Computed values

At the r²SCAN level, CdMg3S3Te (No. 156) (ε_biax = -1% in the (0001) plane) shows a calculated band gap of 1.40 eV. At the rVV10 level, TaNbMo2S8 (Pm) (-1.2% uniaxial strain along [010]) shows a calculated band gap of 0.00 eV. According to LDA, CdSn3S4 (P4mm) has a calculated band gap of 0.00 eV. According to HSEsol, tantalum vanadium oxide (TaVO5) (No. 10) has a calculated band gap of 2.05 eV.